Computed values

DFT (r2SCAN) gives monoclinic lutetium niobate in No. 13 a ratio of bulk to shear moduli (K/G) of 2.43, a longitudinal sound velocity of 5.74 km s⁻¹, a transverse wave speed c_T of 2.96 km s⁻¹, a mean acoustic wave velocity of 3.32 km s⁻¹, a Θ_D of 434 K and a κ_min of 1.3 W/(m K).
DFT (r2SCAN) gives orthorhombic MnPt₆Cu₅ in No. 65 a hull distance of 14 meV per atom, a cohesive energy of 5.00 eV/atom, a density of 15.63 g/cc, a formation energy with SOC of -0.255 eV/atom and an E_coh (SOC) of 4.72 eV/atom.
DFT (r2SCAN) predicts that tetragonal VAu₆Zn in No. 123 has an average volume per atom of 16.9 A^3/atom.
r²SCAN+U gives orthorhombic dibarium ferrite in No. 74 a calculated min. direct gap of 2.22 eV.
DFT (r2SCAN) predicts that tetragonal molybdenum(VI) oxide in No. 129 has a second-order elastic constant C11 of 296 GPa, a second-order elastic constant C12 of 148 GPa, a second-order elastic constant C13 of 58.6 GPa, a second-order elastic constant C33 of 82.5 GPa, a second-order elastic constant C44 of 42.5 GPa and a second-order elastic constant C66 of 235 GPa.
hybrid DFT (HSE06) predicts that triclinic (N₂H₆)(BF₄)₂ in No. 2 has a calculated energy gap of 10.43 eV.
DFT (r2SCAN) predicts that hexagonal Ta₃MoS₆ in No. 182 has a mean Bader charge on tantalum atoms of 1.64 e, a mean Bader charge on molybdenum atoms of 1.25 e and a mean Bader charge on sulfur atoms of -1.03 e.
r²SCAN+rVV10 gives rhombohedral BaAcPSe in No. 160 a NN Ac–P separation of 3.06 Å, a NN Ac–Se separation of 3.25 Å and a NN Ba–P separation of 3.28 Å.